First-principles data

When adsorbed Cl2 on the hydroxylated (001) surface of monoclinic HfO2, with 7.6 bridging OH groups per nm² (not dissociated, surface concentration 0.95E14 cm-2) is calculated with rev-vdW-DF2//r²SCAN+rVV10 (remark: not checked against measurements), the adsorption energy E_ads (negative = exothermic) is -0.55 eV.